Simulation summary

- Mg3 Ni1 O4 (Pm$\bar{3}$m): PBEsol+U static dielectric constant κ 10.6
- Bi3 Lu1 O6 (R$\bar{3}$): r2SCAN static dielectric constant κ 33.9
- Cd1 Hg2 S3 (Cmc2$_{1}$): r²SCAN and r²SCAN+rVV10 static dielectric constant κ 15.4
- Mg3CdO4 (Cmmm): r2SCAN static dielectric constant κ 13.6
- Al1 Ca1 Ga1 Se4 (P4/nbm): r²SCAN and r²SCAN+rVV10 static dielectric constant κ 11.0
- F6 Na2 U1 (P$\bar{3}$): r²SCAN+U and HSE06 static dielectric constant κ 10.7
- CoAsO4 (I41md): r²SCAN+U static dielectric constant κ 13.7
- As1 Sb1 Sr2 Zn1 (Cmc2$_{1}$): r²SCAN and r²SCAN+rVV10 static dielectric constant κ 16.2
- Cd1 H1 K2 S4 Sb1 (P$\bar{1}$): r²SCAN and r²SCAN+rVV10 static dielectric constant κ 8.0
- Cr1 Mg3 N4 (Pmn2$_{1}$): r2SCAN static dielectric constant κ 11.0
- Mg3ZnO4 (Cm): r2SCAN static dielectric constant κ 6.4
- Sr2PbO4 (Pbam): r2SCAN static dielectric constant κ 13.6